crystal, system, method, remark, result
hydroxylated hexagonal La2O3(0001) (10.0 OH/nm²), "Al atom (in C4H10AlO; bonded to O and C, and to 2 O of the surface) of the adsorbed product of the step O-H* + AlMe2(OiPr) → O-AlMe(OiPr)* + CH4, adsorbed at a surface density of 0.83 × 10¹⁴ per cm²", PBEsol ΔSCF on r2SCAN+rVV10 geometries, "not checked against measurements; one of several forms of this termination; the surface is metastable, as it has a lower form; the product may have lower forms; a little less sure, as it converged slowly", core-level Al 2p3/2 binding-energy shift (relative to Al bonded to O and 2 C in gaseous AlMe2(OiPr)) -2.70 eV
hydroxylated α-Al2O3(0001) (15.3 bridging OH/nm²), "Al atom (in C6H14AlO2; bonded to 2 O, and to 3 O of the surface) of the adsorbed product of the step O-H* + Al(OiPr)3 → O-Al(OiPr)2* + iPrOH, adsorbed at a surface density of 0.73 × 10¹⁴ per cm²", PBEsol ΔSCF on r2SCAN+rVV10 geometries, "its lab check passed, but had no case like this; the product may have lower forms", core-level Al 2p3/2 binding-energy shift (relative to the substrate's own line) 0.42 eV
"HfO2(-111) (monoclinic, fluorinated, F coverage 18.3 nm⁻²)", "Al atom (bonded to O and 2 C, and to F of the surface) of intact adsorbed AlMe2(OiPr), adsorbed at a surface density of 0.76 × 10¹⁴ per cm²", PBEsol ΔSCF on r2SCAN+rVV10 geometries, "not checked against measurements; the surface is metastable, as it has a lower form; a bond of the surface opens", core-level Al 2p3/2 binding-energy shift (relative to Al bonded to O and 2 C in gaseous AlMe2(OiPr)) 0.73 eV
clean c-TaN(100) with a distorted structure, "Al atom (bonded to 2 C and Cl, and to N of the surface) of intact adsorbed AlMe2Cl, adsorbed at a surface density of 0.65 × 10¹⁴ per cm²", PBEsol ΔSCF on r2SCAN+rVV10 geometries, "not checked against measurements; the thin slab distorts; the surface is metastable, as it has a lower form; the slab is probably too thin, so it may be 0.4 eV off", "core-level Al 2p3/2 binding-energy shift (relative to Al bonded to 2 C and Cl in gaseous AlMe2Cl, after adding the adsorbate-free surface's work function) -2.89 eV"
"AlN(0001), with three F for every four top Al atoms", "surface Al atom (bonded to 3 N and F; 1.8 Å below the adsorbate-free surface's top heavy atom) beside intact adsorbed HCl, coverage 1.00 per nm²", HSE06 ΔSCF on r2SCAN+rVV10 geometries, "its lab check passed, but had no case like this; the slab has an unscreened polarization field; the slab's own field lowers the top's lines by roughly 0.55 eV against the substrate's; at best metastable, as a reacted form is lower; a bond of the surface opens", core-level Al 2p3/2 binding-energy shift (relative to the substrate's own line) 1.14 eV